First-principles data

According to r2SCAN+rVV10, the reaction Si-C + H2 → Si-H + H-C of one molecule with one Si-C bond in hydrogenated a-SiCN containing 21 atom % H (Si46N32C26H28 supercell) (one bond of length 1.9 Å, chosen for low product energy, between the attacked Si (bound to 2 N and 2 C) and the departing C (bound to 3 Si, at 110° and 117° to the bond)) (remark: this method missed its lab check on reaction energies; the glass is a bond-switching model; other bonds change too; this glass's gap and easiest reactions may be those of defects) has a reaction Gibbs energy at 25 °C and 1 bar partial pressure of each gas of -0.86 eV, a reaction Gibbs energy at 400 °C and 1 bar partial pressure of each gas of -0.33 eV and a reaction Gibbs energy at 900 °C and 1 bar partial pressure of each gas of 0.40 eV.
At the r2SCAN+rVV10 level, the reaction Si-O + H2S → Si-SH + H-O of one molecule with one Si-O bond in methylated silica glass (SiCOH) with equal numbers of methyl groups and Si atoms (simulation cell Si22C22O33H66) (one bond chosen as representative, 1.62 Å long, coordination 3 O + 1 C at the attacked Si and 2 Si at the leaving O, angle at that O 148°) (remark: this method missed its lab check on reaction energies; the glass is a bond-switching model) shows a reaction Gibbs energy at 25 °C and 1 bar partial pressure of each gas of 1.41 eV, a reaction Gibbs energy at 400 °C and 1 bar partial pressure of each gas of 2.01 eV and a reaction Gibbs energy at 900 °C and 1 bar partial pressure of each gas of 2.76 eV.
According to r2SCAN+rVV10, the reaction Si-O + NH3 → Si-NH2 + H-O of one molecule with one Si-O bond in La2Si2O7 (amorphous) (attack at Si with 4 O nearest neighbors, breaking a typical 1.61 Å bond to O, which has 1 Si and 2 La neighbors and bond angles of 95° and 139° with that bond) (remark: this method missed its lab check on reaction energies; a learned potential made the glass; other bonds change too; the search is unsure in glasses with a metal; the attacked bond doesn't fully break) has a reaction Gibbs energy at 25 °C and 1 bar partial pressure of each gas of 1.37 eV, a reaction Gibbs energy at 400 °C and 1 bar partial pressure of each gas of 2.02 eV and a reaction Gibbs energy at 900 °C and 1 bar partial pressure of each gas of 2.84 eV.
At the r2SCAN+rVV10 level, the reaction Nb-O + HBr → Nb-Br + H-O of one molecule with one Nb-O bond in amorphous Nb2O5 (at one 1.91 Å bond picked as typical, with the attacked Nb bonded to 5 O, and the leaving O to 2 Nb at an angle of 151° to the bond) (remark: this method missed its lab check on reaction energies; a learned potential made the glass; other bonds change too; the search is unsure in glasses with a metal; the molecule splits at another bond first; the attacked bond doesn't fully break) shows a reaction Gibbs energy at 25 °C and 1 bar partial pressure of each gas of 0.48 eV, a reaction Gibbs energy at 400 °C and 1 bar partial pressure of each gas of 1.05 eV and a reaction Gibbs energy at 900 °C and 1 bar partial pressure of each gas of 1.79 eV.
According to r2SCAN+rVV10, the reaction Ge-Se + HCl → Ge-Cl + H-Se of one molecule with one Ge-Se bond in GeSe (amorphous) (at one 2.48 Å bond picked for a low product, with the attacked Ge bonded to 2 Se and 2 Ge, and the leaving Se to 2 Ge at an angle of 86° to the bond) (remark: this method missed its lab check on reaction energies; a learned potential made the glass; other bonds change too; the molecule splits at another bond first) has a reaction Gibbs energy at 25 °C and 1 bar partial pressure of each gas of 0.34 eV, a reaction Gibbs energy at 400 °C and 1 bar partial pressure of each gas of 0.90 eV and a reaction Gibbs energy at 900 °C and 1 bar partial pressure of each gas of 1.61 eV.
At the r2SCAN+rVV10 level, the reaction Ge-O + HBr → Ge-Br + H-O of one molecule with one Ge-O bond in GeO2 (amorphous) (for one 1.74 Å Ge–O bond chosen for its low-energy transition state, attacked Ge coordinated by 4 O, leaving O by 2 Ge, Ge–O–Ge angle 131°) (remark: this method missed its lab check on reaction energies; a learned potential made the glass; the attacked bond doesn't fully break) shows a reaction Gibbs energy at 25 °C and 1 bar partial pressure of each gas of 0.19 eV, a reaction Gibbs energy at 400 °C and 1 bar partial pressure of each gas of 0.76 eV and a reaction Gibbs energy at 900 °C and 1 bar partial pressure of each gas of 1.51 eV.
At the r2SCAN+rVV10 level, the reaction Si-O + H2 → Si-H + H-O of one molecule with one Si-O bond in Al2SiO5 (amorphous) (single typical site: bond length 1.61 Å, Si under attack with 4 O neighbors, departing O with 2 Si neighbors and a bond angle of 144°) (remark: this method missed its lab check on reaction energies; a learned potential made the glass; the search is unsure in glasses with a metal) shows a reaction Gibbs energy at 25 °C and 1 bar partial pressure of each gas of 2.09 eV, a reaction Gibbs energy at 400 °C and 1 bar partial pressure of each gas of 2.58 eV and a reaction Gibbs energy at 900 °C and 1 bar partial pressure of each gas of 3.25 eV.
According to r2SCAN+rVV10, the reaction Ti-O + HBr → Ti-Br + H-O of one molecule with one Ti-O bond in TiO2 (amorphous) (at one 2.08 Å bond selected for low transition-state and product energies, attacked Ti coordinated by 5 O, leaving O by 2 Ti, Ti–O–Ti angle 143°) (remark: this method missed its lab check on reaction energies; a learned potential made the glass; other bonds change too; the search is unsure in glasses with a metal; the molecule falls apart with no barrier; the attacked bond doesn't fully break) has a reaction Gibbs energy at 25 °C and 1 bar partial pressure of each gas of 0.08 eV, a reaction Gibbs energy at 400 °C and 1 bar partial pressure of each gas of 0.67 eV and a reaction Gibbs energy at 900 °C and 1 bar partial pressure of each gas of 1.42 eV.
According to r2SCAN+rVV10, the reaction Si-N + HBr → Si-Br + H-N of one molecule with one Si-N bond in Si-rich hydrogenated amorphous silicon nitride (a-SiN:H, 13 at.% H, Si52N56H16 supercell) (Si bonded to 3 N and 1 Si is attacked and N bonded to 3 Si leaves, its back bonds at 103° and 113° to the one 1.78 Å bond chosen for a low TS) (remark: this method missed its lab check on reaction energies; the glass is a bond-switching model; the attacked bond doesn't fully break) has a reaction Gibbs energy at 25 °C and 1 bar partial pressure of each gas of -0.11 eV, a reaction Gibbs energy at 400 °C and 1 bar partial pressure of each gas of 0.48 eV and a reaction Gibbs energy at 900 °C and 1 bar partial pressure of each gas of 1.24 eV.
At the r2SCAN+rVV10 level, the reaction Si-O + CH3OH → Si-OCH3 + H-O of one molecule with one Si-O bond in organosilicate glass (SiCOH) with 25% of the bridging O atoms replaced by CH2 (Si32C16O48H32 supercell) (for one 1.63 Å Si–O bond chosen for its low-energy transition state, attacked Si coordinated by 4 O, leaving O by 2 Si, Si–O–Si angle 134°) (remark: this method missed its lab check on reaction energies; the glass is a bond-switching model) shows a reaction Gibbs energy at 25 °C and 1 bar partial pressure of each gas of 0.44 eV, a reaction Gibbs energy at 400 °C and 1 bar partial pressure of each gas of 1.06 eV and a reaction Gibbs energy at 900 °C and 1 bar partial pressure of each gas of 1.85 eV.
According to r2SCAN+rVV10, the reaction Si-H + NH3 → Si-NH2 + H2 of one molecule with one Si-H bond in silicon (amorphous, hydrogenated, 10 at.% H, cell formula H12Si108) (one typical site, bond length 1.5 Å, first shell of attacked Si: H 1.50 Å, Si 2.30 Å, Si 2.32 Å, Si 2.32 Å, first shell of leaving H: 1 Si) (remark: this method missed its lab check on reaction energies; a learned potential made the glass; some cells of the glass have a lower form) has a reaction free energy ΔG (T = 25 °C, p = 1 bar for each gas, byproduct desorbed into the gas) of -0.32 eV, a reaction free energy ΔG (T = 400 °C, p = 1 bar for each gas, byproduct desorbed into the gas) of -0.23 eV and a reaction free energy ΔG (T = 900 °C, p = 1 bar for each gas, byproduct desorbed into the gas) of -0.16 eV.
According to r2SCAN+rVV10, the reaction Ge-Se + H2O → Ge-OH + H-Se of one molecule with one Ge-Se bond in amorphous GeSe2 (at one 2.4 Å bond picked as typical, with the attacked Ge bonded to 4 Se, and the leaving Se to 2 Ge at an angle of 101° to the bond) (remark: this method missed its lab check on reaction energies; a learned potential made the glass) has a reaction Gibbs energy at 25 °C and 1 bar partial pressure of each gas of 0.86 eV, a reaction Gibbs energy at 400 °C and 1 bar partial pressure of each gas of 1.42 eV and a reaction Gibbs energy at 900 °C and 1 bar partial pressure of each gas of 2.11 eV.
At the r2SCAN+rVV10 level, the reaction Si-O + H2 → Si-H + H-O of one molecule with one Si-O bond in Zn2SiO4 (amorphous) (single site picked for low TS energy, d(Si–O) = 1.6 Å, attacked Si coordination 4 O, leaving O coordination 1 Si + 1 Zn, ∠Si–O–Zn = 109°) (remark: this method missed its lab check on reaction energies; a learned potential made the glass; other bonds change too; the search is unsure in glasses with a metal; reducing the cations instead may be far more favourable) shows a reaction Gibbs energy at 25 °C and 1 bar partial pressure of each gas of 1.00 eV, a reaction Gibbs energy at 400 °C and 1 bar partial pressure of each gas of 1.51 eV and a reaction Gibbs energy at 900 °C and 1 bar partial pressure of each gas of 2.19 eV.
According to r2SCAN+rVV10, the reaction Si-O + HCl → Si-Cl + H-O of one molecule with one Si-O bond in Hf2Si2O5N2 (amorphous) (at one 1.6 Å bond picked for a low transition state and for a low product, with the attacked Si bonded to 3 O and 1 N, and the leaving O to 1 Si and 1 Hf at an angle of 137° to the bond) (remark: this method missed its lab check on reaction energies; a learned potential made the glass; other bonds change too; the search is unsure in glasses with a metal; the attacked bond doesn't fully break) has a reaction Gibbs energy at 25 °C and 1 bar partial pressure of each gas of 0.39 eV, a reaction Gibbs energy at 400 °C and 1 bar partial pressure of each gas of 0.98 eV and a reaction Gibbs energy at 900 °C and 1 bar partial pressure of each gas of 1.74 eV.
At the r2SCAN+rVV10 level, the reaction Sr-O + HF → Sr-F + H-O of one molecule with one Sr-O bond in SrTiO3 (amorphous) (one site picked for a low TS, d(Sr–O) = 2.66 Å, CN(attacked Sr) = 7 O, CN(leaving O) = 1 Ti + 3 Sr, angles to the bond at O = 81°, 107°, 136°) (remark: this method missed its lab check on reaction energies; a learned potential made the glass; other bonds change too; the search is unsure in glasses with a metal; the molecule falls apart with no barrier; the attacked bond doesn't fully break) shows a reaction Gibbs energy at 25 °C and 1 bar partial pressure of each gas of -1.04 eV, a reaction Gibbs energy at 400 °C and 1 bar partial pressure of each gas of -0.49 eV and a reaction Gibbs energy at 900 °C and 1 bar partial pressure of each gas of 0.22 eV.